PET-MAD-S 1.6 (machine-learned potential) predicts that Cl substituting for Se (site 8 of 9) in Sn5SSe9 (P3m1) (1 in 27) (remark: doubtful: it includes the strain energy of another functional's geometry) has a substitution energy of -0.9 eV. LDA gives substitutional iron on the gallium site (site 7 of 8) in Ga8Se5S3 (P3m1, trigonal) (substituted fraction x = 1/24) (remark: doubtful: it includes the strain energy of another functional's geometry) a substitution energy of 2.4 eV. PBE+D3(BJ) gives substitutional arsenic on the selenium site (site 1 of 3) in PtSnSSe3 (P3m1, trigonal) (substituted fraction x = 1/12) a substitution energy of 0.4 eV. BLYP gives substitutional magnesium on the lanthanum site in LaBa2SbO6 (R-3, rhombohedral) (substituted fraction x = 1/4) (remark: doubtful: it includes the strain energy of another functional's geometry) a substitution energy of 4.3 eV. PBEsol predicts that substitutional lead on the platinum site (next to 5 Ge, 4 Ni and 1 Si) in Ni2Pt2SiGe3 (Pm, monoclinic) (substituted fraction x = 1/8) has a substitution energy of 4.3 eV. PET-OMat-S (machine-learned potential) gives substitutional aluminum on the germanium site in hafnium germanate (HfGeO4) (Cmmm, orthorhombic) (substituted fraction x = 1/4) a substitution energy of -1.8 eV. PET-OMat-S (machine-learned potential) predicts that substitutional platinum on the lithium site in rock-salt lithium chloride (substituted fraction x = 1/16) has a substitution energy of 5.6 eV. r2SCAN predicts that substitutional lead on the copper site in CuCaP (P63/mmc, hexagonal) (substituted fraction x = 1/8) has a substitution energy of 2.8 eV. PBEsol predicts that substitutional indium on the germanium site (site 1 of 2) in YGe2NbO8 (I-4, tetragonal) (substituted fraction x = 1/4) has a substitution energy of 1.9 eV. SevenNet-l3i5 (machine-learned potential) gives N substituting for O (6-fold site) in Sr2HfZrO6 (I4/m) (1 in 24) a substitution energy of 5.0 eV. r2SCAN predicts that substitutional cadmium on the indium site (next to 4 Sb) in Ga4In2PSb5 (Pm, monoclinic) (substituted fraction x = 1/4) (remark: doubtful: it includes the strain energy of another functional's geometry) has a substitution energy of 0.5 eV. PBE predicts that substitutional nickel on the cobalt site in Heusler Co2FeGe (substituted fraction x = 1/16) has a substitution energy of 0.1 eV. vdW-DF-cx gives Pb substituting for Sb in SbVS4 (P-6m2) (1 in 4) (remark: doubtful: it includes the strain energy of another functional's geometry) a substitution energy of 0.7 eV. PBE predicts that C substituting for N (site 4 of 4) in HfZr2N3 (P-3m1) (1 in 18) has a substitution energy of 1.9 eV. rVV10 gives substitutional boron (site 1 of 2) in graphite (carbon) (P63/mmc, hexagonal) (+3% biaxial strain in the (0001) plane, 1/48 doping) a substitution energy of 0.3 eV. PBEsol predicts that As substituting for P (site 1 of 2) in Sn4P3 (R-3m) (1 in 12) has a substitution energy of 0.0 eV. PET-MAD-S 1.6 (machine-learned potential) gives Mg substituting for Al (next to 3 As and 1 P) in Al2PAs (R3m) (1 in 14) a substitution energy of 0.7 eV. PBEsol gives substitutional arsenic on the sulfur site (next to 1 Cd and 3 Mg) in MgCd2S3 (P3m1, trigonal) (substituted fraction x = 1/12) a substitution energy of 3.1 eV. PBEsol predicts that substitutional gallium on the germanium site in GeSi2N4 (Cc, monoclinic) (substituted fraction x = 1/4) (remark: doubtful: it includes the strain energy of another functional's geometry) has a substitution energy of 1.0 eV. LDA gives substitutional aluminum on the gallium site in GaSc2N3 (P-3m1, trigonal) (substituted fraction x = 1/4) (remark: doubtful: it includes the strain energy of another functional's geometry) a substitution energy of -2.3 eV. PET-OMat-S+D3(BJ) (machine-learned potential) predicts that substitutional zinc on the indium site (next to 1 As and 3 P) in In3P2As (P3m1, trigonal) (substituted fraction x = 1/12) has a substitution energy of 0.4 eV. PBE gives Sn substituting for Ga in InGaSc2N4 (P3m1) (1 in 4) (remark: doubtful: it includes the strain energy of another functional's geometry) a substitution energy of 1.6 eV. PBE gives Zr substituting for Ti in HfTiSe4 (P-3m1) (1 in 4) (remark: doubtful: it includes the strain energy of another functional's geometry) a substitution energy of -0.8 eV. LDA predicts that substitutional hafnium on the titanium site (3-fold site) in Ti8C5 (R-3m, rhombohedral) (substituted fraction x = 1/16) (remark: doubtful: it includes the strain energy of another functional's geometry) has a substitution energy of 0.2 eV.